First-principles data

HSE06-D3(BJ)//r2SCAN+rVV10 with a ωB97M-V cluster correction predicts that the etch step (*O)3SiF + HF(g) + HF(g) → (*O)2SiF2 + *OH + HF(g) (HF breaking the Si-O back bond, with a second HF as the proton's relay) on (101)-oriented SiO2 in the alpha-cristobalite phase with 4.9 surface F atoms per nm² (computational cell spanning 1.63 nm² in the surface plane) (remark: r2SCAN+rVV10 missed its lab check on barriers) has an activation barrier (from the adsorbed state) of 1.07 eV, a transition-state energy (relative to the separated reactants) of 0.49 eV and a reverse barrier (from the adsorbed products) of 0.66 eV.

rev-vdW-DF2//r2SCAN+rVV10 predicts that the etch step H2O2(g) → H2O (near the surface, with no covalent bond to it) + O (on the site's own Si and its neighbour Si), with the surface's Si-Si parted (the first reaction of H2O2 near the Si-Si back bond of (*O)(*Si)(*SiH)SiH; O inserted in one of its back bonds) on Si(100) 2×1 with both atoms of every dimer bearing one H (simulation cell with a 1.18 nm² cross-section parallel to the surface) (remark: r2SCAN+rVV10 missed its lab check on barriers; another bond may react more easily) has an activation barrier (from the adsorbed state) of 0.37 eV, a transition-state energy (relative to the separated reactants) of 0.07 eV, a reverse barrier of 5.54 eV and an overall barrier (largest rise from any state to a later one) of 0.37 eV.